Calculated properties

## Sc₂GeSb₂S₈ (C2/m, No. 12)
HSE06+D3 results
energy of formation: -0.96 eV per atom

## GeIrO3 (Pm)
r²SCAN results
energy of formation: -1.29 eV per atom

## YMnO₂(BO₃) (C2/m, No. 12)
r²SCAN+U results
energy of formation: -2.82 eV per atom

## Cu₄BeO₅ (I4̄m2, No. 119)
r²SCAN+U results
energy of formation: -1.24 eV per atom

## Rh₂SiSe₅ (P1̄, No. 2)
r²SCAN+rVV10 results
energy of formation: -0.42 eV per atom

## Cu₂NiGeS₄ (Fmm2, No. 42)
r²SCAN results
energy of formation: -0.43 eV per atom

## Nb₄Fe₄BeAl₁₅ (P4̄m2, No. 115)
r²SCAN results
energy of formation: -0.36 eV per atom

## KNaMoO₄ (P3m1, No. 156)
HSE06 results
energy of formation: -2.06 eV per atom

## Cu2Ga2O5 (Cmc21)
r²SCAN results
energy of formation: -1.36 eV per atom

## GaSi2 (R-3m)
r²SCAN results
energy of formation: 0.04 eV per atom

## CoHfSnO₆ (P1̄, No. 2)
r²SCAN+U+rVV10 results
energy of formation: -2.20 eV per atom

## Sr₃BiO₅ (C2/c, No. 15)
r²SCAN results
energy of formation: -2.39 eV per atom